r2SCAN+rVV10 gives the reaction Si-O + H2 → Si-H + H-O of one molecule with one Si-O bond in low-density amorphous form of SiO2 (once the molecule has reacted with one 1.63 Å bond between the attacked Si (bonded to 4 O) and the leaving O (bonded to 2 Si, bond angle 125°), selected for its low transition state) (remark: the glass is a bond-switching model) an atoms-in-molecules (AIM) charge on the Si undergoing attack of 3.12 e, a Bader charge on the leaving O atom of -1.45 e, a Bader charge of the molecule-derived attacking H of -0.65 e and a Bader charge on the transferred H atom of 0.65 e.
r2SCAN+rVV10 predicts that the reaction Si-Si + NH3 → Si-NH2 + H-Si of one molecule with one Si-Si bond in amorphous SiOₓ with x = 1.75 (modelled as Si40O70) (at one 2.32 Å bond picked as typical, with the attacked Si bonded to 3 O and 1 Si, and the leaving Si to 2 O and 2 Si at angles of 106°, 106° and 117° to the bond, in the product) (remark: the glass is a bond-switching model; other bonds change too) has an atoms-in-molecules (AIM) charge on the Si undergoing attack of 3.23 e, a Bader charge on the leaving Si atom of 2.66 e, a Bader charge of the nitrogen from the molecule of -1.71 e and a Bader charge on the transferred H atom of -0.68 e.
r2SCAN+rVV10 gives the reaction Si-N + HCl → Si-Cl + H-N of one molecule with one Si-N bond in Si-rich hydrogenated amorphous silicon nitride (a-SiN:H, 13 at.% H, Si52N56H16 supercell) (at one 1.73 Å bond picked as typical, with the attacked Si bonded to 1 H, 2 N and 1 Si, and the leaving N to 3 Si at angles of 108° and 127° to the bond, at the transition state) (remark: the glass is a bond-switching model; the highest of 2 saddles; the attacked bond doesn't fully break; a higher saddle may lie on the way) an atoms-in-molecules (AIM) charge on the Si undergoing attack of 2.19 e, a Bader charge on the leaving N atom of -2.06 e, a Bader charge of the chlorine from the molecule of -0.71 e and a Bader charge on the transferred H atom of 0.48 e.
r2SCAN+rVV10 predicts that the reaction Si-O + HF → Si-F + H-O of one molecule with one Si-O bond in non-crystalline CaMgSi2O6 (at one 1.91 Å bond picked for a low product, with the attacked Si bonded to 5 O, and the leaving O to 2 Si and 1 Mg at angles of 93° and 138° to the bond, before the molecule comes) (remark: a learned potential made the glass) has an atoms-in-molecules (AIM) charge on the Si undergoing attack of 3.25 e and a Bader charge on the leaving O atom of -1.64 e.